Computed values

crystal & symmetry & case & functional & result \\
\hline
HfNiGa & P$\bar{6}$2m & $\mathrm{Zn_{Ga}}$ center, 1/9 substitution & r2SCAN-L & density of states within about 0.4 eV of the Fermi level 0.422 states/eV per atom \\
Ag$_{12}$CuAu & Cmmm & - & BEEF-vdW & density of states within about 0.4 eV of the Fermi level 0.261 states/eV per atom \\
Nb$_3$S$_4$ & P6$_3$/m & - & rev-vdW-DF2 & density of states within about 0.4 eV of the Fermi level 0.443 states/eV per atom \\
Sc3Pd2Ge4 & C2/m & As substituting for Ge (9-fold site), 1 in 12 & DFT-HSE06 & density of states within about 0.4 eV of the Fermi level 0.254 states/eV per atom \\
NbWMo$_2$Si$_8$ & I4/mmm & neutral $\mathrm{V_{Si}}$ center (next to 4 Mo, 1 Nb and 5 Si), 24-site supercell & WC & density of states within about 0.4 eV of the Fermi level 0.382 states/eV per atom \\
Co$_{13}$Ni$_3$ & Amm2 & neutral $\mathrm{V_{Ni}}$ center (next to 9 Co and 3 Ni), 32-site supercell & DFT-r2SCAN & density of states within about 0.4 eV of the Fermi level 0.815 states/eV per atom; spin polarisation near the Fermi level -68.24 %; net spin moment of the cell 50.37 μB; largest spin moment on one atom 1.944 μB \\
CaLa$_2$SnN & P2/m & $\mathrm{As_{Sn}}$ center, 1/6 substitution & DFT-PBEsol & density of states within about 0.4 eV of the Fermi level 0.520 states/eV per atom \\
MgPt$_2$Si$_2$ & C2/m & - & r2SCAN+SOC & density of states within about 0.4 eV of the Fermi level 0.266 states/eV per atom \\
Sr$_4$Mg$_4$GaSn$_3$ & Pm & - & DFT (LDA) & density of states within about 0.4 eV of the Fermi level 0.351 states/eV per atom \\
Hf2Ta3Nb2C7 & R-3m & Si substituting for C (next to 3 Nb and 3 Ta), 14.3% Si & r2SCAN+SOC & density of states within about 0.4 eV of the Fermi level 0.395 states/eV per atom \\
Sc$_5$PdNi$_4$ & P4/mmm & neutral $\mathrm{Pd_{Sc}}$ center (site 1 of 3), 40-site supercell & DFT-PBEsol & density of states within about 0.4 eV of the Fermi level 0.670 states/eV per atom \\
rock-salt InN & Fm-3m & - & DFT-PBEsol & density of states within about 0.4 eV of the Fermi level 0.167 states/eV per atom \\